| compound | space group | theory | remark | electron effective mass m* [m_0] |
|---|---|---|---|---|
| Pb3Zn3SeTe5 | Cm | DFT (PBEsol) | doubtful: the gap is so narrow that the bands may be inverted | 0.25 |
| monoclinic CI<sub>3</sub>F<sub>3</sub>Si | C2/m | r²SCAN+SOC | - | 1.19 |
| trigonal CdZn<sub>7</sub>O<sub>8</sub> | P3m1 | vdW-DF-cx | - | 0.13 |
| RbTe | P-62m | GLLB-SC | - | 0.30 |
| BiNO2F6 | Cmmm | HSE06+D3 | - | 0.98 |
| orthorhombic WSO<sub>6</sub> | Cmmm | DFT (PBEsol) | - | 0.56 |
| monoclinic Cd<sub>3</sub>AsCl<sub>2</sub>Br | Pm | DFT (PBEsol) | - | 0.15 |
| monoclinic AgCd<sub>2</sub>GaS<sub>4</sub> | Pm | HSE06 hybrid DFT | - | 0.17 |